Relaxed structures from a DFT study of these cases:
- MoF6 adsorbed on β-Si3N4(0001) with 6.0 Si-H and 6.0 NH per nm²
- the reaction Si-H* + MoF6 → Si-F* + MoHF5 on β-Si3N4(0001) with 6.0 Si-H and 6.0 NH per nm²
- the reaction MoF6 → MoF5* + F* (opening one of the surface's Si-N bonds) on β-Si3N4(0001) with 6.0 Si-H and 6.0 NH per nm²

They can include metastable forms and reference structures, such as a clean host or a free molecule. Learned potentials proposed many of the starting structures, and made any amorphous part.

A slab (F6H36MoN60Si45, net moment 2 μB), relaxed in r2SCAN+rVV10 with the first 60 atoms held:
148
Lattice="13.1581 0 0 -6.5791 11.3953 0 0 0 27.5" pbc="T T F"
H 10.907 0.976 6
H 6.859 1.361 6
H 1.971 1.461 6
H 4.328 4.775 6
H 0.28 5.159 6
H 8.55 5.26 6
H -2.251 8.573 6
H 6.859 8.958 6
H 1.971 9.058 6
H 4.546 1.866 6.36
H -0.657 2.727 6.36
H 9.268 3.005 6.359
H -2.033 5.664 6.36
H 5.922 6.525 6.36
H 2.69 6.803 6.359
H 4.546 9.463 6.36
H -0.657 10.323 6.36
H -3.89 10.602 6.359
N 8.772 0 7.197
Si 10.487 0.212 7.197
Si 7.731 1.378 7.197
Si 1.52 2.207 7.197
N -0.203 2.392 7.197
N 4.609 2.426 7.197
N 8.752 2.779 7.197
N 2.193 3.798 7.197
Si 3.908 4.011 7.197
Si 1.152 5.177 7.197
Si 8.099 6.006 7.197
N -1.97 6.225 7.197
N 6.376 6.19 7.197
N 2.173 6.577 7.197
N -4.386 7.597 7.197
Si -2.672 7.809 7.197
Si 7.731 8.975 7.197
Si 1.52 9.804 7.197
N -0.203 9.989 7.197
N 4.609 10.023 7.197
N -4.406 10.375 7.197
N 4.386 0 8.649
N 10.985 1.02 8.649
N 1.97 1.372 8.649
N 6.782 1.406 8.649
Si 5.059 1.591 8.649
Si -1.152 2.42 8.649
Si 9.251 3.586 8.649
N -2.193 3.798 8.649
N 4.406 4.818 8.649
N 0.203 5.205 8.649
N 8.549 5.171 8.649
Si -1.52 5.39 8.649
Si 5.427 6.218 8.649
Si 2.672 7.384 8.649
N 4.386 7.597 8.649
N -2.173 8.617 8.649
N 1.97 8.969 8.649
N 6.782 9.003 8.649
Si 5.059 9.188 8.649
Si -1.152 10.017 8.649
Si -3.908 11.183 8.649
N 8.77 0.003 10.104
Si 10.486 0.208 10.097
Si 7.737 1.386 10.096
Si 1.505 2.218 10.078
N -0.217 2.393 10.107
N 4.612 2.406 10.108
N 8.758 2.79 10.101
N 2.197 3.798 10.109
Si 3.916 4 10.098
Si 1.162 5.187 10.097
Si 8.092 6.006 10.093
N -1.957 6.217 10.108
N 6.367 6.196 10.1
N 2.182 6.59 10.104
N -4.385 7.597 10.106
Si -2.669 7.8 10.098
Si 7.734 8.972 10.088
Si 1.511 9.811 10.096
N -0.222 9.989 10.107
N 4.614 10.015 10.101
N -4.402 10.386 10.111
N 10.959 1.029 11.532
N 1.985 1.393 11.526
N 6.788 1.382 11.534
N 4.401 4.824 11.53
N 0.22 5.184 11.536
N 8.576 5.184 11.524
N -2.223 8.638 11.544
N 1.99 8.996 11.53
N 6.776 8.965 11.517
Si -3.899 11.215 11.541
Si 5.08 1.598 11.584
Si -1.162 2.403 11.58
Si 9.249 3.592 11.567
Si -1.494 5.381 11.57
Si 5.424 6.213 11.563
Si 2.662 7.408 11.568
Si 5.054 9.189 11.567
Si -1.151 9.998 11.58
N -2.189 3.796 11.67
N 4.384 7.595 11.665
N -2.201 11.388 11.707
Si 1.557 2.298 12.929
N 6.459 6.202 12.939
N 4.605 10.094 12.946
Si 10.479 0.262 13.02
Si 7.701 1.348 13.016
N -0.126 2.367 12.952
N 4.605 2.5 12.958
N 8.697 2.745 12.95
Si 3.92 4.069 13.013
Si 1.119 5.184 13.022
Si 8.163 5.971 13.004
N -1.944 6.279 12.96
N 2.116 6.57 12.956
Si -2.642 7.833 13.024
Si 7.64 8.799 12.992
Si 1.572 9.797 13.015
N -0.14 9.952 12.958
N -4.602 10.38 13.005
N 8.774 0.004 13.14
N 2.209 3.841 13.126
N -4.349 7.579 13.125
H -5.395 10.967 13.338
H 4.544 1.957 13.813
H 9.208 2.969 13.796
H -1.891 5.758 13.826
H 5.982 6.369 13.816
H 2.562 6.857 13.818
H 4.77 9.638 13.834
H -0.601 10.227 13.818
H -0.536 2.479 13.879
H -4.021 10.409 13.883
F 2.165 1.412 14.145
H 6.743 8.851 14.148
H 10.943 1.059 14.167
H 6.782 1.363 14.169
H 4.382 4.861 14.169
H 0.221 5.177 14.189
H 8.587 5.186 14.176
H -2.211 8.64 14.179
H 2.013 8.998 14.174
F -6.436 11.345 14.68
F -4.059 10.47 15.583
F 0.153 2.228 16.002
Mo 1.29 0.618 16.1
F 2.8 1.605 16.599
F -6.001 11.272 17.63

A slab (FH35N60Si45), relaxed in r2SCAN+rVV10 with the first 60 atoms held:
141
Lattice="13.1581 0 0 -6.5791 11.3953 0 0 0 27.5" pbc="T T F"
H 10.907 0.976 6
H 6.859 1.361 6
H 1.971 1.461 6
H 4.328 4.775 6
H 0.28 5.159 6
H 8.55 5.26 6
H -2.251 8.573 6
H 6.859 8.958 6
H 1.971 9.058 6
H 4.546 1.866 6.36
H -0.657 2.727 6.36
H 9.269 3.005 6.359
H -2.033 5.664 6.36
H 5.922 6.525 6.36
H 2.689 6.803 6.359
H 4.546 9.463 6.36
H -0.657 10.323 6.36
H -3.89 10.602 6.359
N 8.772 0 7.197
Si 10.487 0.212 7.197
Si 7.731 1.379 7.197
Si 1.52 2.207 7.197
N -0.203 2.392 7.197
N 4.609 2.426 7.197
N 8.752 2.779 7.197
N 2.193 3.798 7.197
Si 3.908 4.011 7.197
Si 1.152 5.177 7.197
Si 8.099 6.006 7.197
N -1.97 6.225 7.197
N 6.376 6.191 7.197
N 2.173 6.577 7.197
N -4.386 7.597 7.197
Si -2.672 7.809 7.197
Si 7.731 8.975 7.197
Si 1.52 9.804 7.197
N -0.203 9.989 7.197
N 4.609 10.023 7.197
N -4.406 10.375 7.197
N 4.386 0 8.649
N 10.985 1.02 8.649
N 1.97 1.372 8.649
N 6.783 1.406 8.649
Si 5.059 1.591 8.649
Si -1.152 2.42 8.649
Si 9.251 3.586 8.649
N -2.193 3.799 8.649
N 4.406 4.818 8.649
N 0.203 5.205 8.649
N 8.549 5.171 8.649
Si -1.52 5.389 8.649
Si 5.427 6.218 8.649
Si 2.672 7.384 8.649
N 4.386 7.597 8.649
N -2.173 8.617 8.649
N 1.97 8.969 8.649
N 6.782 9.003 8.649
Si 5.059 9.188 8.649
Si -1.152 10.017 8.649
Si -3.908 11.183 8.649
N 8.773 0 10.11
Si 10.489 0.201 10.094
Si 7.74 1.386 10.094
Si 1.51 2.211 10.093
N -0.217 2.393 10.102
N 4.618 2.414 10.104
N 8.76 2.792 10.103
N 2.194 3.799 10.112
Si 3.911 4 10.094
Si 1.16 5.183 10.092
Si 8.089 6.009 10.094
N -1.959 6.213 10.105
N 6.361 6.189 10.103
N 2.179 6.59 10.104
N -4.386 7.596 10.109
Si -2.67 7.8 10.094
Si 7.739 8.982 10.094
Si 1.509 9.809 10.093
N -0.218 9.99 10.103
N 4.615 10.009 10.103
N -4.399 10.389 10.103
N 10.965 1.021 11.532
N 1.985 1.391 11.532
N 6.794 1.386 11.533
N 4.385 4.82 11.535
N 0.217 5.18 11.542
N 8.566 5.19 11.532
N -2.204 8.627 11.529
N 1.982 8.988 11.533
N 6.791 8.983 11.532
Si 5.08 1.589 11.567
Si -1.159 2.404 11.567
Si 9.246 3.602 11.568
Si -1.505 5.39 11.572
Si 5.421 6.204 11.569
Si 2.664 7.404 11.566
Si 5.076 9.188 11.568
Si -1.162 10.002 11.567
Si -3.915 11.197 11.567
N 4.387 0.001 11.681
N -2.189 3.797 11.677
N 4.386 7.596 11.684
N -1.98 6.297 12.944
Si 10.477 0.255 13.008
Si 7.704 1.349 13.007
Si 1.561 2.193 13.006
N -0.142 2.363 12.95
N 4.612 2.488 12.954
N 8.701 2.743 12.951
Si 3.909 4.047 13.008
Si 1.158 5.139 12.978
Si 8.147 5.996 13.008
N 6.438 6.16 12.951
N 2.115 6.544 12.955
Si -2.685 7.854 13.004
Si 7.699 8.947 13.006
Si 1.562 9.795 13.007
N -0.144 9.958 12.95
N 4.604 10.088 12.952
N -4.463 10.343 12.952
N 8.774 0 13.156
N 2.202 3.796 13.153
N -4.387 7.601 13.154
H 4.572 1.935 13.799
H -0.585 2.727 13.784
H 9.195 2.99 13.799
H -1.86 5.804 13.819
H 5.983 6.478 13.797
H 2.639 6.759 13.794
H 4.564 9.537 13.799
H -0.604 10.258 13.8
H -3.962 10.58 13.798
H 10.949 1.04 14.169
H 2.015 1.401 14.17
H 6.789 1.365 14.17
H 4.372 4.835 14.172
H 8.586 5.197 14.172
H -2.209 8.634 14.169
H 2.007 8.993 14.168
H 6.783 8.961 14.168
F 0.195 5.129 14.259

A slab (F6H36MoN60Si45), relaxed in r2SCAN+rVV10 with the first 60 atoms held:
148
Lattice="13.1581 0 0 -6.5791 11.3953 0 0 0 27.5" pbc="T T F"
H 10.907 0.976 6
H 6.859 1.361 6
H 1.971 1.461 6
H 4.328 4.775 6
H 0.28 5.159 6
H 8.55 5.26 6
H -2.251 8.573 6
H 6.859 8.958 6
H 1.971 9.058 6
H 4.546 1.866 6.36
H -0.657 2.727 6.36
H 9.269 3.005 6.359
H -2.033 5.664 6.36
H 5.922 6.525 6.36
H 2.689 6.803 6.359
H 4.546 9.463 6.36
H -0.657 10.323 6.36
H -3.89 10.602 6.359
N 8.772 0 7.197
Si 10.487 0.212 7.197
Si 7.731 1.379 7.197
Si 1.52 2.207 7.197
N -0.203 2.392 7.197
N 4.609 2.426 7.197
N 8.752 2.779 7.197
N 2.193 3.798 7.197
Si 3.908 4.011 7.197
Si 1.152 5.177 7.197
Si 8.099 6.006 7.197
N -1.97 6.225 7.197
N 6.376 6.191 7.197
N 2.173 6.577 7.197
N -4.386 7.597 7.197
Si -2.672 7.809 7.197
Si 7.731 8.975 7.197
Si 1.52 9.804 7.197
N -0.203 9.989 7.197
N 4.609 10.023 7.197
N -4.406 10.375 7.197
N 4.386 0 8.649
N 10.985 1.02 8.649
N 1.97 1.372 8.649
N 6.783 1.406 8.649
Si 5.059 1.591 8.649
Si -1.152 2.42 8.649
Si 9.251 3.586 8.649
N -2.193 3.799 8.649
N 4.406 4.818 8.649
N 0.203 5.205 8.649
N 8.549 5.171 8.649
Si -1.52 5.389 8.649
Si 5.427 6.218 8.649
Si 2.672 7.384 8.649
N 4.386 7.597 8.649
N -2.173 8.617 8.649
N 1.97 8.969 8.649
N 6.782 9.003 8.649
Si 5.059 9.188 8.649
Si -1.152 10.017 8.649
Si -3.908 11.183 8.649
N 8.772 0 10.107
Si 10.488 0.203 10.095
Si 7.739 1.385 10.095
Si 1.51 2.212 10.095
N -0.219 2.392 10.104
N 4.617 2.413 10.104
N 8.76 2.791 10.103
N 2.193 3.798 10.103
Si 3.908 4 10.095
Si 1.161 5.183 10.095
Si 8.09 6.01 10.095
N -1.964 6.212 10.103
N 6.362 6.192 10.103
N 2.181 6.59 10.104
N -4.386 7.597 10.107
Si -2.671 7.799 10.095
Si 7.739 8.981 10.095
Si 1.511 9.808 10.095
N -0.218 9.99 10.104
N 4.616 10.01 10.103
N -4.397 10.387 10.103
N 10.962 1.023 11.533
N 1.984 1.391 11.529
N 6.792 1.385 11.533
N 4.382 4.821 11.529
N 0.213 5.183 11.529
N 8.565 5.19 11.532
N -2.198 8.621 11.532
N 1.984 8.988 11.533
N 6.791 8.98 11.532
Si 5.075 1.592 11.574
Si -1.159 2.406 11.574
Si 9.245 3.601 11.57
Si -1.502 5.387 11.57
Si 5.416 6.204 11.57
Si 2.663 7.398 11.574
Si 5.075 9.185 11.57
Si -1.162 10.005 11.57
Si -3.915 11.2 11.57
N 4.386 0.001 11.677
N -2.192 3.798 11.677
N 4.385 7.596 11.677
N 6.436 6.161 12.949
N -1.974 6.291 12.949
N -4.461 10.338 12.949
Si 10.476 0.254 13.011
Si 7.7 1.348 13.011
Si 1.563 2.196 13.011
N -0.143 2.36 12.953
N 4.607 2.495 12.953
N 8.698 2.742 12.951
Si 3.896 4.054 13.011
Si 1.12 5.145 13.011
Si 8.141 5.995 13.01
N 2.115 6.541 12.953
Si -2.683 7.851 13.01
Si 7.7 8.944 13.01
Si 1.561 9.793 13.011
N -0.145 9.96 12.951
N 4.605 10.088 12.951
N 2.193 3.799 13.139
N -4.386 7.597 13.149
N 8.772 0 13.151
H 4.572 1.963 13.814
H -0.586 2.657 13.813
H 9.18 2.996 13.804
H -1.963 5.758 13.809
H 5.968 6.418 13.809
H 2.593 6.776 13.814
H 4.584 9.544 13.804
H -0.606 10.25 13.804
H -4.005 10.614 13.809
H 10.948 1.039 14.171
H 2.02 1.382 14.154
H 6.785 1.365 14.171
H 4.372 4.857 14.154
H 0.187 5.157 14.153
H 8.583 5.194 14.171
H -2.211 8.634 14.171
H 2.005 8.992 14.171
H 6.786 8.962 14.171
F 3.433 2.92 15.913
F 0.814 3.171 15.913
F 2.336 5.321 15.907
Mo 2.196 3.808 16.974
F 2.059 2.305 18.024
F 3.575 4.447 18.007
F 0.956 4.681 18.012
